compound & space group & case & lab value & method & remark & result \\
\hline
monoclinic BiNaS$_{8}$W$_{2}$ & No. 12 & - & - & DFT (r2SCAN) & doubtful & hole effective mass (harmonic mean over directions) 1.356 m_e \\
SrGa2P2 & P63/mmc & - & - & r2SCAN+D3(BJ) & doubtful: it includes the strain energy of another functional's geometry & formation energy -0.80 eV/atom \\
trigonal CdHgO$_{6}$Zn$_{4}$ & No. 156 & - & - & PBEsol+D3(BJ) & - & V/N 13.0 A^3/atom \\
triclinic C$_{4}$H$_{10}$O & No. 1 & - & - & r2SCAN+D3(BJ) & doubtful & hole effective mass (harmonic mean over directions) 8.742 m_e \\
cubic Nb$_{15}$Ti & No. 221 & (110)-plane biaxial strain: +2.4% & - & DFT (r2SCAN) & - & mean density of states in a window of roughly ±0.4 eV centred on E$_{F}$ 1.360 states/eV per atom; E$_{strain}$ 6.371 meV atom⁻¹; mean in-plane stress (negative in compression) 1.837 GPa \\
Pd2Si & P-62m & +2% biaxial strain in the (10-10) plane & unstrained Pd2Si (P-62m): band gap = 0 eV (a metal, no gap) & hybrid DFT (HSE06) & - & calculated E$_{gap}$ 0.00 eV \\
rhombohedral CaHMgP & No. 166 & (0001)-plane biaxial strain: -1% & - & hybrid DFT (HSE06) & - & strain perpendicular to the (0001) plane 0.659 % \\
rhombohedral In$_{2}$N$_{5}$Sc$_{2}$Y & No. 160 & - & - & DFT (r2SCAN) & - & formation energy -1.24 eV/atom \\